Simulation summary

Crystal; Case; Functional; Remark; Thermochemical threshold energy at 0 K [eV]
gas-phase ion-pair formation e⁻ + AlMe2(Me-amd) → AlMe2⁺ + Me-amd⁻ + e⁻; Me-amd: N,N'-dimethylacetamidinato; r2SCAN-D4//ωB97X-D3(BJ); not checked against measurements; 9.57
gas-phase dissociative electron attachment e⁻ + MnCpF → MnF⁻ + Cp; -; PBE0-D3(BJ)//ωB97X-D3(BJ); not checked against measurements; 2.15
gas-phase dissociative ionization e⁻ + GeMe3(vinyl) → GeMe3 + C2H3⁺ + 2 e⁻; -; ωB97M-V//ωB97X-D3(BJ); not checked against measurements; 12.23
reaction FSO3H(g) + e⁻ → HOSFO⁺(g) + O⁻(g) + e⁻; parent molecule: fluorosulfonic acid; r2SCAN-D4//ωB97X-D3(BJ); not checked against measurements; 13.89
gas-phase dissociative electron attachment e⁻ + SnF4(PMe3) → SnF3(PMe3) + F⁻; -; B2GP-PLYP-D3(BJ)//ωB97X-D3(BJ); not checked against measurements; 1.52
dissociative electron capture by gaseous SnF(OH)2 to form the SnF(OH)⁻ anion and neutral OH; -; B2GP-PLYP-D3(BJ)//ωB97X-D3(BJ); not checked against measurements; 0.86
gas-phase dissociative ionization e⁻ + CuH(vtms) → CuH⁺ + SiMe3(vinyl) + 2 e⁻; vtms: vinyltrimethylsilane; ωB97M-V//ωB97X-D3(BJ); not checked against measurements; 10.56
gas-phase dissociative ionization e⁻ + n-C4F9 → CF3CF2CF2CF + F⁺ + 2 e⁻; parent molecule: nonafluorobutyl radical; r2SCAN-D4//ωB97X-D3(BJ); not checked against measurements; 22.63
gas-phase dissociative ionization e⁻ + Hdmpd → CH3CCHC(CH2)CH3 + CH3⁺ + 2 e⁻; parent molecule: 2,4-dimethyl-1,3-pentadiene; B2GP-PLYP-D3(BJ)//ωB97X-D3(BJ); this method's mean absolute error is over its lab check's limit; 13.79
the gas-phase ion-pair formation e⁻ + VO(NH2)2 → VO(NH2)⁺ + NH2⁻ + e⁻; -; B2GP-PLYP-D3(BJ)//ωB97X-D3(BJ); "not checked against measurements; spin-contaminated"; 10.86
gas-phase dissociative ionization e⁻ + dmamp → (CH3)2NCH2C(O)CH3⁺ + CH3 + 2 e⁻; parent molecule: 1-dimethylamino-2-methyl-2-propoxyl radical; PBE0-D3(BJ)//ωB97X-D3(BJ); not checked against measurements; 7.76
gas-phase dissociative electron attachment e⁻ + Si(nPr)Cl2 → Si(nPr)Cl⁻ + Cl; -; B2GP-PLYP-D3(BJ)//ωB97X-D3(BJ); not checked against measurements; 2.50
the gas-phase dissociative ionization e⁻ + GaCl3(NHMe2) → GaCl2(NHMe2)⁺ + Cl + 2 e⁻; -; ωB97M-V//ωB97X-D3(BJ); not checked against measurements; 10.92
the gas-phase dissociative ionization e⁻ + Hf(GeH3)Cl3 → Hf(GeH3)Cl2 + Cl⁺ + 2 e⁻; -; r2SCAN-D4//ωB97X-D3(BJ); not checked against measurements; 18.48
electron-induced cleavage of a free RhF2(OH) molecule into neutral RhF2, the OH⁺ fragment ion and 2 outgoing electrons; -; PBE0-D3(BJ)//ωB97X-D3(BJ); not checked against measurements; 14.94
the gas-phase dissociative ionization e⁻ + HfCpH2 → HfCpH + H⁺ + 2 e⁻; -; ωB97M-V//ωB97X-D3(BJ); "not checked against measurements; a ground state's spin is unsure; spin-contaminated; a structure keeps a stray imaginary mode"; 16.56
gas-phase dissociative electron attachment e⁻ + GeH3(OMe) → GeH2(OMe) + H⁻; -; B2GP-PLYP-D3(BJ)//ωB97X-D3(BJ); not checked against measurements; 2.94
polar dissociation of an isolated Rh(CO)4 molecule to Rh(CO)3⁻ and CO⁺ by electron impact; -; r2SCAN-D4//ωB97X-D3(BJ); not checked against measurements; 12.50
the gas-phase dissociative ionization e⁻ + NOI → NO⁺ + I + 2 e⁻; -; PBE0-D3(BJ)//ωB97X-D3(BJ); not checked against measurements; 10.31
gas-phase ion-pair formation e⁻ + Ru(allyl)Cl(CO)3 → RuCl(CO)3⁻ + allyl⁺ + e⁻; -; PBE0-D3(BJ)//ωB97X-D3(BJ); not checked against measurements; 7.89
gas-phase dissociative electron attachment e⁻ + RhCp(CO)(NMe3) → Rh(CO)(NMe3)⁻ + Cp; -; PBE0-D3(BJ)//ωB97X-D3(BJ); not checked against measurements; 2.21
gas-phase electron–MoF2Cl collision process yielding the MoFCl⁺ fragment ion, a neutral F atom and 2 free electrons; -; ωB97M-V//ωB97X-D3(BJ); not checked against measurements; 14.08
dissociative electron capture by gaseous MoSF to give MoF⁻ and atomic sulfur; -; ωB97M-V//ωB97X-D3(BJ); "not checked against measurements; a ground state's spin is unsure"; 3.56
reaction LaCl2(SH)(g) + e⁻ → LaCl(SH)⁺(g) + Cl⁻(g) + e⁻; -; ωB97M-V//ωB97X-D3(BJ); not checked against measurements; 7.53